Formula & Symmetry & Case & Functional & Remark & Result \\
\hline
K3TaNb2O9 & P4mm & neutral Nb vacancy (site 2 of 2), 30-atom cell & PBEsol & doubtful: the moment doesn't fit the electron count, so bands are partly filled on this k-mesh & net spin moment of the cell 4.875 μB; largest spin moment on one atom 0.619 μB \\
rhombohedral ordered Cd0.5Hg0.5S0.5Te0.5 & R3m, no. 160 & Bi-for-Te substitution, 1 of 7 replaced & r2SCAN & doubtful: the moment doesn't fit the electron count, so bands are partly filled on this k-mesh & net spin moment of the cell 0.750 μB; largest spin moment on one atom 0.132 μB \\
Mo4S5Se3 & P3m1 & Bi substituting for Mo (site 1 of 4), 1 in 12 & r2SCAN & doubtful & net spin moment of the cell 0.481 μB; largest spin moment on one atom 0.211 μB \\
orthorhombic Ba2KAsBr2 & Amm2, no. 38 & Lu-for-Ba substitution, 1 of 8 replaced & PBEsol & doubtful: the moment doesn't fit the electron count, so bands are partly filled on this k-mesh & net spin moment of the cell 0.661 μB; largest spin moment on one atom 0.077 μB \\
tolbachite (CuCl2) & C2/m & Au substituting for Cu, 25% Au & vdW-DF-cx & doubtful & net spin moment of the cell 0.046 μB \\
monoclinic ordered Hf0.25Zr0.25Ti0.5O2 & Pm, no. 6 & neutral interstitial H atom, calculated in a cell of 24 atoms & PBEsol & - & net spin moment of the cell 1 μB; largest spin moment on one atom 0.268 μB \\
tetragonal ordered Ba0.5Sr0.5TiO3 & P4mm, no. 99 & N-for-O substitution (site 4 of 4), 8.33% N doping & WC & - & net spin moment of the cell 1 μB; largest spin moment on one atom 0.476 μB \\
orthorhombic ordered Ge0.5Sn0.5O2 & Cmmm, no. 65 & vanadium-for-Ge substitution, 1 of 4 replaced & LDA & - & net spin moment of the cell 1 μB; largest spin moment on one atom 1.111 μB \\
α-CdSO4 & Pmn21, no. 31 & neutral S-on-Cd antisite defect, calculated in a cell of 24 atoms & LDA & - & net spin moment of the cell 2 μB; largest spin moment on one atom 1.272 μB \\
cubic Na2Te & Fm-3m, no. 225 & neutral Na-on-Te antisite defect, calculated in a cell of 24 atoms & PBE & - & net spin moment of the cell 0.933 μB; largest spin moment on one atom 0.285 μB \\
Ba2OI2 & Ibam & Te substituting for I, 25% Te & PBE & - & net spin moment of the cell 1 μB \\
trigonal FeMg2SrH8 & P-3m1, no. 164 & Bi-for-Mg substitution, 1 of 6 replaced & PW91 & doubtful & net spin moment of the cell 0.326 μB; largest spin moment on one atom 0.062 μB \\
rhombohedral CdSiN2 & R3m, no. 160 & Ag-for-Cd substitution, 1 of 7 replaced & PBE & - & net spin moment of the cell 1.074 μB; largest spin moment on one atom 0.159 μB \\
tetragonal ordered In0.5Ga0.25Al0.25P & I-4, no. 82 & neutral missing In atom (site 1 of 2), calculated in a cell of 32 atoms & LDA & doubtful & net spin moment of the cell 0.174 μB; largest spin moment on one atom 0.041 μB \\
trigonal MnCd2S3 & P3m1, no. 156 & In-for-Cd substitution (site 2 of 2), 5.56% In doping & PBE & not the ground state; doubtful: the moment doesn't fit the electron count, so bands are partly filled on this k-mesh & net spin moment of the cell 44.25 μB; largest spin moment on one atom 4.117 μB \\
trigonal Al2GaPAs2 & P3m1, no. 156 & neutral missing As atom (next to 3 Al and 1 Ga), +1.5% biaxial strain in the (0001) plane of the ordered structure, 24-atom supercell & r2SCAN & doubtful & net spin moment of the cell 0.995 μB \\